monoclinic GaIn₃As₃Sb (Pm) by WC -> theoretical band gap 0.0 eV
trigonal Zn₃Cd₃S₂Se₄ (P3m1) by PET-OMat-S (machine-learned potential) -> Voigt–Reuss–Hill shear modulus 20.42 GPa, Hill-averaged Young's modulus 54.12 GPa, elastic tensor component C11 76.82 GPa, elastic tensor component C12 38.99 GPa, elastic tensor component C13 33.81 GPa, elastic tensor component C33 99.04 GPa
Ti2GaN (R3m) by DFT-PBEsol -> incompressibility 170 GPa; vs experiment: Ti2GaN (MAX 211): bulk modulus = 189 GPa (anvil cell compression)
trigonal CV₂ (P3̄m1), [0001] axis strained uniaxially by +2% by DFT-HSE06 (remark: without LO-TO splitting) -> top zone-centre optical mode 699 cm^-1
VPtGa2 (P4/mmm) by PET-OMat-S (machine-learned potential) (remark: without LO-TO splitting) -> top zone-centre optical mode 252 cm^-1
Y4SiGeS2 (I-4m2) by DFT-HSE06 -> lowest zone-center optical phonon frequency (negative if imaginary) 101.2 cm^-1
SrGa5 (P6/mmm) by DFT-PBEsol -> density of states N(E) averaged over approximately EF ± 0.2 eV 0.412 states/eV per atom, Voigt–Reuss–Hill shear modulus 20.09 GPa, Hill-averaged Young's modulus 53.00 GPa, elastic tensor component C11 81.39 GPa, elastic tensor component C12 59.56 GPa, elastic tensor component C13 21.61 GPa
CsK2Cu3As2 (R-3m), at 2 GPa by WC -> average volume per atom 23 Å3/atom
Ni2CuIn (P4/mmm) by DFT-r2SCAN -> ΔEf -0.1 eV atom⁻¹
rhombohedral ordered Rb₂Se₀.₅Te₀.₅ (R3̄m) by DFT-PBEsol (remark: without LO-TO splitting) -> top zone-centre optical mode 102 cm^-1
tetragonal Zn₃Hg₂Pt (P4/mmm) by PET-MAD-S 1.6 (machine-learned potential) -> average volume per atom 17 Å3/atom
tetragonal Ir₇Ag (P4/mmm), (110) in-plane biaxial strain of -1.5% by BLYP -> density of states N(E) averaged over approximately EF ± 0.2 eV 1.026 states/eV per atom, energy difference ΔE with respect to the unstrained lattice 9.148 meV per atom, mean in-plane stress (negative in compression) -6.263 GPa
Mo3Pb (Pm-3n) by DFT-r2SCAN -> incompressibility 219 GPa
B2 AuY (Pm3̄m) by DFT (LDA) -> density of states N(E) averaged over approximately EF ± 0.4 eV 0.674 states/eV per atom
trigonal Pt₃TeSSe₄ (P3m1), (0001) biaxial strain, ε∥ = +2%, ε⊥ = 0 by r²SCAN+D3(BJ) -> lowest zone-center optical phonon frequency (negative if imaginary) 23.10 cm^-1
trigonal Ga₂ZnAu₂ (P3̄m1) by DFT-PBEsol (remark: without LO-TO splitting) -> top zone-centre optical mode 204 cm^-1